First-principles data

According to r2SCAN+rVV10, a free-standing (001) film of 4 cation layers cut from polar orthorhombic (Pca21) HfO2 (polar axis c, with 1 × (OH⁻ added on the positive face and H⁺ added on the negative face) per 26 Å² cell) (remark: not checked against measurements) has a surface energy (mean of both faces, relative to the crystal and free H2O at 0 K) of 1.55 J/m2, an energy relative to the bulk monoclinic (P21/c) phase and free H2O at 0 K of 678.2 meV per cation and an energy of the crystal that it was cut from relative to the bulk monoclinic (P21/c) phase of 44.8 meV per cation.

At the r2SCAN on r2SCAN+rVV10 geometries level, a t-Hf₀.₅Zr₀.₅O₂ (101) slab in vacuum (P42/nmc, 5 cation layers) (Miller indices referred to a 3.6 × 3.6 × 5.2 Å cell, alternating Hf and Zr planes, 2 O replaced by NH per 45 Å² cell on each surface) (remark: not checked against measurements) shows a surface energy (mean of both faces, relative to the crystal and free NH3 and H2O at 0 K) of 2.00 J/m2, an energy relative to the bulk monoclinic (P21/c) phase and free NH3 and H2O at 0 K of 677.5 meV per cation, an energy of the crystal that it was cut from relative to the bulk monoclinic (P21/c) phase of 114.1 meV per cation and an energy change from the bare film (per O replaced by NH, taking up NH3 and giving off H2O, negative if favorable) of 1.022 eV.

At the LDA on r2SCAN+rVV10 geometries level, a t-ZrO₂ (100) slab in vacuum (P42/nmc, 8 cation layers) (indexed with a = 3.6 Å, b = 3.6 Å, c = 5.2 Å, coverage of 4 H₂O per 37 Å² on each surface) (remark: the same calculation in r2SCAN+rVV10 missed its lab check) shows a surface energy (mean of both faces, relative to the crystal and free H2O at 0 K) of -0.90 J/m2.